Simulation summary

Compound & Space group & Functional & Result \\
\hline
Ca$_2$Au$_4$Zn$_3$Sn & P-4m2 & r2SCAN & bulk modulus K 77 GPa \\
CsBe$_2$PH$_2$ & Cmcm & r2SCAN & m$_e$* along a 0.43 mₑ; conduction-band effective mass along c 0.51 mₑ; electron effective mass along b 0.71 mₑ \\
TiNi$_4$Zn$_3$ & Pmma & r2SCAN & DOS at the Fermi level 0.38 per eV per atom \\
Cs$_2$KCeBr$_6$ & Fm-3m & r2SCAN+U shifted to the HSE06 gap & photon energy at which the direct absorption coefficient reaches 10 μm⁻¹ 7.27 eV; direct-transition absorption coefficient α(589 nm) 0.00 per μm; photovoltaic efficiency limit of a 0.5 μm film from direct optical transitions 0.0 % \\
RbLiSnAs2 & C2/m & r2SCAN+rVV10 & electron effective mass along b 0.073 mₑ; electron effective mass along a direction 12° from [101] 0.22 mₑ; electron effective mass along a direction 6° from [10−1] 0.34 mₑ \\
BaGeLi$_2$STe$_3$ & Cm & r2SCAN+rVV10 & distance between the nearest germanium and sulfur atoms 2.23 Å; distance between the nearest lithium and sulfur atoms 2.50 Å; distance between the nearest germanium and tellurium atoms 2.58 Å; distance between the nearest barium and sulfur atoms 3.31 Å \\
TiTa(PO4)3 & R3c & r2SCAN & K 80.4 GPa \\
Cs$_2$Mo$_4$O$_{13}$ & P-1 & r2SCAN & r²SCAN bandgap excluding SOC 3.53 eV \\
RbNaHfF$_6$ & P-31c & r2SCAN & bulk modulus K 22 GPa \\
Y$_6$Ir$_5$Ga$_7$ & P6$_3$/mcm & r2SCAN & DOS at E$_F$ with SOC 0.46 per eV per atom \\
RaHfSi$_3$O$_9$ & P-6c2 & r2SCAN & average QTAIM charge of Ra 1.74 e; average QTAIM charge of Hf 2.81 e; average QTAIM charge of Si 3.33 e; average QTAIM charge of O -1.62 e \\
alpha-GdB$_3$O$_6$ & - & r2SCAN & B/G ratio 2.95; P-wave velocity V$_P$ 6.31 km s⁻¹; transverse acoustic velocity 3.05 km s⁻¹; average acoustic velocity 3.43 km s⁻¹; Debye characteristic temperature 477 K; minimum lattice thermal conductivity 1.5 W m⁻¹ K⁻¹ \\
Ba2Sr3Al5Sn & P-6m2 & r2SCAN & Ba 5p orbital occupancy per atom 6.0; band center ε_5p − E$_F$ of occupied Ba states -14.33 eV; Al 3p orbital occupancy per atom 2.6; band center ε_3p − E$_F$ of occupied Al states -2.28 eV; Sn 5s orbital occupancy per atom 1.7; band center ε_5s − E$_F$ of occupied Sn states -6.57 eV \\
AuCrSnSe$_3$ & Cmcm & r2SCAN & atomic volume 23.2 Å^3/atom \\
Ra3Mo2O6N2 & R-3m & r2SCAN shifted to the HSE06 gap & ordinary index n$_o$ at 589 nm (E ⊥ c) 2.02; c-axis refractive index at 589 nm 2.26 \\
Mn$_3$Co$_4$Ge$_6$ & Cmm2 & r2SCAN & atomic volume 13.3 Å^3/atom \\